At the r²SCAN level, the (1-11) surface of Ge7SbO15F in P1 shows a surface energy σ of 0.62 J m-2.
According to r²SCAN, the (121) facet of Mn₄AlB₄ in Immm has a surface energy σ of 2.16 J m-2.
At the r²SCAN level, the (010) facet of CdZn(NH₂)F₃ in Pmn2₁ shows a surface energy σ of 0.50 J m-2.
According to r²SCAN, the (321) facet of Sm₃Ni₃Sb₄ in I4̄3d (no spin) has a surface energy σ of 1.11 J m-2.
According to r²SCAN, the (001) surface of La3AcSi4O13 in P-1 has a surface energy σ of 0.75 J m-2.
At the r²SCAN level, the (0001) facet of NaPt₈ in P3̄m1 shows a surface energy σ of 1.13 J m-2.
According to r²SCAN, the (21̄1̄6) facet of LiAlTi₂O₆ in R3 (remark: may be polar) has a surface energy σ of 1.49 J m-2.
At the r²SCAN+rVV10 level, the (120) facet of SnP₂N₄ in Pna2₁ (remark: perhaps lowered by a distortion) shows a surface energy σ of 1.40 J m-2.